DFT results

SiH(NMe2)3 adsorbed on fluorinated wurtzite ZnO(10-10), with 11.9 F per nm², coverage 0.75 per nm², intact; HSE06-D3//r2SCAN+rVV10 (remark: not checked against measurements; the surface is metastable, as it has a lower form; a bond of the surface opens); adsorption energy (negative if bound): -1.54 eV
Si40O70 model of amorphous SiOₓ with x = 1.75, one H2O molecule, saddle point at a single cell's diffusion bottleneck, in an Si8O7 ring, centered 2.43 Å from the closest atom of the guest-free glass, closest contact d(H–O) = 1.85 Å; r2SCAN+rVV10 (remark: the glass is a bond-switching model); 7th highest harmonic frequency of the guest (host atoms fixed): 270 1/cm; 8th highest harmonic frequency of the guest (host atoms fixed): 160 1/cm
low-density amorphous InGaZnO4 (5.53 g/cm³), O atom (bonded to 2 Ga and 1 Zn; 3.38 Å from the defect) at interstitial H (charge -1; as a hydroxyl; nearest metals Zn at 2.4 Å, Zn at 2.4 Å, Ga at 2.5 Å, In at 2.9 Å and Ga at 2.9 Å); LAK on r2SCAN geometries (remark: such values missed their lab check; a learned potential made the glass; metals trap two of the electrons, and in HSE06 such forms are almost never as stable as charge +1; includes a lasting rearrangement of the glass); nuclear quadrupole coupling constant C_Q of ¹⁷O: 5.10 MHz
polar orthorhombic Hf0.5Zr0.5O2 (space group Pca2_1) with 6.25% of the cations replaced by Lu and 6.25% by Ta, fully relaxed, one Hf14Zr14Lu2Ta2O64 SQS, lowest unconstrained polarization switching pathway found for 32 f.u.; HSE06 on r2SCAN+rVV10 geometries (remark: not checked against measurements; its saddle is one of uniform reversal); switching barrier Eb: 49.6 meV per formula unit
the gas-phase reaction BMe2(nBu) → BMe2 + nBu; a collision-limit estimate on r2SCAN-D4//PBE0-D3(BJ) (remark: not checked against measurements); log10 of an upper bound on the high-pressure rate constant in s⁻¹ at 200 °C: -22.3; log10 of an upper bound on the high-pressure rate constant in s⁻¹ at 300 °C: -14.9; log10 of an upper bound on the high-pressure rate constant in s⁻¹ at 400 °C: -9.7
clean (111) facet of Cu, reaction HfCp(NMe2)3 → Hf(C5H5)(NMe2)2* + NMe2* (HfCp(NMe2)3 = (cyclopentadienyl)tris(dimethylamido)hafnium) at a full inhibitor layer of pyridine (bound by pyridine → C5H4N* + ½ H2; 4.7 per nm²), lateral cell area: 1.48 nm²; rev-vdW-DF2//r2SCAN+rVV10 (remark: not checked against measurements; a surface atom is drawn up, over an unknown barrier; from a constrained structure, not a true saddle); apparent activation energy relative to the separated reactants: 2.89 eV; activation barrier from the adsorbed state: 3.44 eV; TS energy on the inhibited surface relative to that on the uninhibited surface, each at its best site: 3.08 eV
perovskite (SrTiO3)_8 containing 4 substitutional Ca at Sr positions, (001)-oriented film, +3% biaxial epitaxial strain, one SQS supercell, Pm symmetry, apc ≤ bpc; DFT (LDA) (remark: not checked against measurements; for one orientation of the dopants); a: 3.937 Å; length of lattice vector b: 3.937 Å; cell parameter along the c axis: 3.728 Å; formula unit volume Vfu: 57.79 Å³
shorted MIM capacitor with a wurtzite AlN(0001) layer and SrVO3(001) electrodes (SrO termination), 8 cation planes thick, cubic perovskite SrVO3 strained to fit the film, single domain, at the interface that the polarization points away from; r2SCAN+rVV10 (remark: not checked against measurements; an electrode reconstructed; an interface reacted); number of contacts per unit area between film N and electrode Sr atoms: 20.0 per nm²; minimum d(N–Sr) across the interface (film N, electrode Sr): 2.60 Å; interatomic distance averaged over N(film)···Sr(electrode) contacts: 2.79 Å; number of contacts per unit area between film Al and electrode Sr atoms: 17.3 per nm²; minimum d(Al–Sr) across the interface (film Al, electrode Sr): 2.96 Å; interatomic distance averaged over Al(film)···Sr(electrode) contacts: 3.30 Å
AlN (aluminum nitride), complex formed by boron on the aluminum site and a vacancy on the aluminum sublattice (B(Al)–V(Al)), charge -2, spin 1/2, about C1 symmetry, nucleus: N with 1 B at 1.59 Å and 2 Al at 1.94 to 1.95 Å, with the most spin; r2SCAN on HSE06 geometries (remark: in a test radical the isotropic part was over 25% off the all-electron value); a_iso(¹⁴N): 54.2 MHz; ¹⁴N dipolar HFCC A_dip (A∥ = A_iso + 2A_dip): 37.7 MHz
Hf-doped layered hexagonal Al0.67Sc0.33N with charge-compensating cation vacancies (Hf on 12.5%, vacancies on 4.17% of cation sites), layers held flat, fully relaxed, single Al24Sc16Hf6N48 SQS; DFT-PBEsol (remark: not checked against measurements); energy relative to the wurtzite phase: 14.8 meV per formula unit
the reaction RhF6* + H* → RhF5* + HF* on Rh(111); r2SCAN+rVV10//rev-vdW-DF2 (remark: this method puts whole depositions too far uphill; the energy of spin polarization is rev-vdW-DF2's; the slab's lower magnetic state isn't used); reaction energy relative to isolated adsorbed species, without coadsorbate interactions: -1.15 eV
baddeleyite-type HfO2, nickel on the hafnium site (Ni(Hf)), charge +1, spin 1/2, about C1 symmetry, nucleus: Ni with 6 O at 1.84 to 2.06 Å, part of the defect, 1.95 Å from the atom with the most spin; PBEsol on HSE06 geometries (remark: not checked against measurements; a lower, rearranged state exists; the ground state is unsure; the sign means little, as η is near 1); ⁶¹Ni quadrupole coupling constant: -10.6 MHz
4H-SiC [P63mc], Sn on Si's site, 4H polytype, hexagonal (h) Si site, neutral, averaged over directions; HSE06 (partly with r2SCAN force constants) + T-matrix and Boltzmann transport (remark: the same calculation in r2SCAN missed its lab check; rough, as it's largely extrapolated to long waves; from a small supercell, whose images affect the defect strongly); kL (300 K, defect conc. 1e21 cm⁻³): 61.0 W m⁻¹ K⁻¹
aqueous cleavage of the Si-Si bond of Si(AsH2)(SiH3)(OH)-SiH3 (a cluster model of silicon with arsenic) by HF2⁻, 3 additional explicit water molecules, 1 M etchant, associative mechanism; B3LYP-D4/C-PCM (remark: this method missed its lab check); Gibbs free energy rise ΔG (25 °C, between the two barrier-defining points of ωB97M-V): 96.5 kJ mol⁻¹
bare rutile SnO2(110); r2SCAN+rVV10 (remark: a thin slab's edges, which may be those of its other face); E_VBM − E_vac: -7.83 eV; absolute CBM position (vacuum level at 0): -6.40 eV
SOCl2(ads) on Si0.5Ge0.5(100)-(2×1)-H, with two H per dimer, one on each atom, coverage 0.82 per nm², reacted: split into SOCl (on Si) and Cl (on Ge), 1 S-Cl bond opened; r2SCAN+rVV10 (remark: not checked against measurements; one random arrangement of the alloy; other products may be lower); reactive chemisorption energy, gas-phase reference (negative = exothermic): -1.64 eV
H_i in a supercell of a-HfO2 between TiN(111) electrode slabs with an added 5.2 O per nm², at interface 1, 8.9 Å from the electrode's outer plane, in amorphous HfO2, 8.6×10¹³ per cm²; DFT-r2SCAN (remark: one site in one model; the defect moves or rebonds away from this site); defect charge q for the Fermi level at that of the electrode: 0.00 e; Bader charge transfer from defect to electrode, in electrons gained by the electrode: 0.07; Bader partial charge of H: -0.59 e; H–Hf bond length, the shortest bond of the H atom: 1.95 Å
MgCl2(10-14), reaction Mg(CH3)* + Cl* → Mg vacancy + MgCl(CH3)(g) at a top Mg atom (originally bonded to 5 Cl), 1.56 nm² cell; r2SCAN+rVV10 (remark: not checked against measurements); energy change on desorption of the etch product: 2.80 eV
TaF5 adsorbed on bare C54-TiSi2(001), coverage 0.64 per nm², intact; r2SCAN+rVV10 (remark: the thin slab distorts; the surface is metastable, as it has a lower form; at best metastable, as a reacted form is lower in r2SCAN+rVV10); distortion energy of the surface on adsorption: 0.42 eV; energy cost of distorting the adsorbate from its free geometry to its adsorbed geometry: 2.69 eV; interaction energy of the deformed adsorbate and surface: -5.73 eV; nonlocal vdW term of the adsorption energy: -0.39 eV; adsorption-induced change in zero-point energy: -0.01 eV; highest harmonic wavenumber of the adsorbate: 616 1/cm
B substituting for one Sc atom at a depth of 2.6 Å in Sc-terminated ScSi(010), axes c < a < b, B relaxes off the site; rev-vdW-DF2 (remark: this method missed its lab check on pure metals; metastable, as a structure with a displaced host atom lies over 1 eV lower); B-on-Sc defect formation energy E_f (chemical potentials: gas-phase BH3 − 3/2 H2 for B, elemental solid for Sc): 3.16 eV
gas-phase electron-impact dissociative ionization e + Pt(C2H4)(CO)2 → Pt(C2H4)(CO)⁺ + CO + 2e; PBE0-D3(BJ)//ωB97X-D3(BJ) (remark: not checked against measurements); thermodynamic threshold energy at 0 K: 9.80 eV
Gd-doped polar orthorhombic Hf0.5Zr0.5O2 (Pca2₁) with Gd on 6.25% of cation sites and charge-compensating vacancies on 1.56% of O sites, epitaxially strained to the (111) plane of the polar phase at -2% biaxial strain, in its own lowest-energy orientation, single Hf15Zr15Gd2O63 SQS; r2SCAN+rVV10 (remark: not checked against measurements); relative energy with respect to the ferroelectric Pca2_1 film: -0.5 meV per formula unit
gas-phase reaction SiMeCl3 + H2O → SiCl3(OH) + CH4; ωB97M(2)//PBE0-D3(BJ) (remark: not checked against measurements; the barrier from the reactants' complex may be much higher); enthalpy of activation, ΔH‡, at T = 298 K for a single step, with separated reactants as the zero of enthalpy: 193.5 kJ mol⁻¹
a 3-atom In cluster on bare TiN(100), lowest flat-lying form; r2SCAN+rVV10; r_min(In-In) within the cluster: 3.06 Å; min. distance to a surface nitrogen atom: 2.35 Å; cluster net charge from Bader analysis: -0.04 e; sum of the Hirshfeld spin moments of the cluster atoms: 0.0 Bohr magnetons; cluster/support interaction energy with the isolated cluster kept at its adsorbed geometry (positive for attraction): 4.21 eV
ZnTe [F-43m], intrinsic stacking fault on (111), under 3% compressive strain along the plane's normal, counting the work against that constant stress; PBEsol on r2SCAN geometries; potential energy offset for electrons across the fault, cation-face side minus anion-face side: -0.028 eV
Si-terminated NbSi2(10-12) with an adlayer of NO, simulation cell of 1.53 nm² in the surface plane; optB88-vdW//rev-vdW-DF2 (remark: not checked against measurements; the surface itself rearranges; at best metastable in rev-vdW-DF2; lies above a mixture of thinner and denser layers in rev-vdW-DF2); adsorption energy per adsorbate averaged over the adlayer, 9.1 per square nanometre, negative if bound: -2.21 eV
a-La2O3/a-HfO2 stack, mean line of the regular O atoms inside the amorphous La2O3 in a stack; HSE06 ΔSCF (remark: one small model of the interface); energy of the O 1s core level below the valence band maximum (VBM) of amorphous La2O3, calibrated to a single measured line: 526.71 eV
the aqueous cleavage of the Ge-O bond of GeH2(SiH3)-OH (a cluster model of SiGe) by HCl, 3 further explicit waters, etchant at 1 mol/L, its parts already together, associative path; LC-ωPBE-D3(BJ)/SMD//B3LYP-D4 (remark: this method missed its lab check); Gibbs energy change ΔG for forming the prereaction complex from the separated reactants at 25 °C: 7.9 kJ mol⁻¹; ΔG(separated reactants → TS1) for Ge-Cl formation with 2 H transfers at 25 °C: 23.5 kJ mol⁻¹; ΔG(INT) vs. separated reactants (adduct, 25 °C): -2.6 kJ mol⁻¹; ΔGPC relative to isolated reactants (T = 25 °C): -5.4 kJ mol⁻¹
gas-phase ion-pair formation e⁻ + MoCp(allyl)(CO) → MoCp(allyl)⁻ + CO⁺ + e⁻; PBE0-D3(BJ)//ωB97X-D3(BJ) (remark: not checked against measurements; a ground state's spin is unsure); thermodynamic threshold energy at 0 K: 15.29 eV
gas-phase dissociative electron attachment e⁻ + SiHMeCl → SiHCl⁻ + CH3; B2GP-PLYP-D3(BJ)//ωB97X-D3(BJ) (remark: not checked against measurements); thermodynamic threshold energy at 0 K: 1.35 eV
uncovered (0001) face of ruthenium, band of the symmetric C-H stretch of CH3 bonded to O (one mode per cell) at the reacting site before the step OMe* + H* → MeOH (earlier: MeOH dissociates at a bond to H), lateral cell size 1.0 nm²; rev-vdW-DF2; mean bond length ⟨r⟩ of the stretching bonds: 1.102 Å
hydrolysis of the In–N bond in the InN cluster model In(OH)2(H2O)-NHIn(OH)2(H2O) by H2O in aqueous solution, hydrolytic cleavage in neat water with 3 additional explicit waters; ωB97M-V/SMD//B3LYP-D4 (remark: this method missed its lab check; the change with temperature is unreliable; the metal has fewer neighbors than in many solids, so may react far more easily than its film; the metal may hold too few waters; ωB97M-V's barriers on metals are below measured ones; forms with a further bridge, which can be much lower, were left out); Δ‡G at 80 °C (greatest increase from the reactants or any preceding local minimum): 58.6 kJ mol⁻¹; log10 of the pseudo-first-order Eyring rate constant per bond in s⁻¹ at 80 °C in pure water: 4.2; Δ‡G at 160 °C (greatest increase from the reactants or any preceding local minimum): 59.1 kJ mol⁻¹; log10 of the pseudo-first-order Eyring rate constant per bond in s⁻¹ at 160 °C in pure water: 5.8